Computed values

BaLaMgRuO$_{6}$(0 0 1) surface (space group I-4, No. 82) by r2SCAN (remark: may be polar) → surface energy 1.32 J/m²
ThTaN3 (space group Pm-3m), (110) surface by r2SCAN+rVV10 (remark: perhaps lowered by a distortion) → surface energy 2.21 J/m²
LaNi$_{3}$B(1 2 1) surface (space group Imma, No. 74), no spin by r2SCAN → surface energy 1.60 J/m²
Pr$_{3}$P$_{2}$(0 1 0) surface (space group C2/m, No. 12) by r2SCAN+D4 → surface energy 1.00 J/m²
Fe3Ir5 (space group Cmmm), (021) surface by r2SCAN → surface energy 2.79 J/m²
PrPt$_{4}$B(10-11) surface (space group P6/mmm, No. 191) by r2SCAN → surface energy 1.58 J/m²
HfZr$_{2}$C$_{3}$(10-12) surface (space group P-3m1, No. 164) by r2SCAN+rVV10 → surface energy 2.04 J/m²
Y$_{4}$Ge$_{3}$(3 3 2) surface (space group I-43d, No. 220) by r2SCAN → surface energy 1.37 J/m²
Zr2TcSi2 (space group P4/mbm), (221) surface by r2SCAN → surface energy 2.15 J/m²
CaB$_{4}$(1 0 0) surface (space group P4/mbm, No. 127) by r2SCAN → surface energy 2.14 J/m²
Ag$_{16}$Zn$_{8}$Sn$_{7}$MoTe$_{8}$S$_{24}$(1 1 0) surface (space group Cm, No. 8) by r2SCAN+rVV10 → surface energy 0.56 J/m²
Hf$_{8}$C$_{2}$N$_{3}$(1 1 -1) surface (space group C2/m, No. 12) by r2SCAN → surface energy 2.35 J/m²
Ti6PtSb (space group Pm-3), (100) surface by r2SCAN → surface energy 1.81 J/m²
Rh$_{5}$Ga$_{6}$(1 2 3) surface (space group Immm, No. 71) by r2SCAN → surface energy 1.36 J/m²
r-BS(0001) surface by r2SCAN+rVV10 → surface energy 0.15 J/m²
U2NiC2 (space group I4/mmm), (110) surface by r2SCAN → surface energy 1.42 J/m²